DFT results

CsScGeS4 (P21/m)
functional: r2SCAN+rVV10 shifted to the HSE06 gap
refractive index at long wavelengths: 2.25
electronic permittivity: 5.06
refractive index at 589 nm: 2.36
birefringence at long wavelengths: 0.120
birefringence at 589 nm: 0.156
onset of direct absorption at 1 per μm: 3.11 eV

tetragonal potassium tetrafluoroaluminate (KAlF4) (P4/mmm, no. 123)
functional: r²SCAN
shear modulus: 21.9 GPa
Young's modulus: 59.2 GPa
Poisson ratio: 0.35
density: 2.92 g/cm³
hydrostatic bulk modulus: 64.9 GPa
universal anisotropy index: 17

Tl3Cr2UTe6 (C2/m)
functional: r2SCAN+rVV10
states at Fermi level with spin-orbit coupling: 0.29 per eV per atom

triclinic niobium dioxyfluoride (NbO2F) (P-1, no. 2)
functional: r²SCAN
distance to the next valence band: 0.18 eV

hexagonal BaPt2Cu3 (P6/mmm, no. 191)
functional: r²SCAN
colour CIELAB (L*): 78
colour CIELAB (a*): -1
colour CIELAB (b*): 5
colour CIELAB (C*): 5

tetragonal Y2FeCuC (P4/mmm, no. 123)
functional: r²SCAN
energy of formation: -0.27 eV/atom

monoclinic AuZnGa2 (P21/m, no. 11)
functional: r²SCAN
volume: 17.4 Å³/atom

orthorhombic CoNi14As (Amm2, no. 38)
functional: r²SCAN
resistivity times mean free path along worst axis: 13.8 ×10⁻¹⁶ Ω m²
spin polarisation of current: 45 %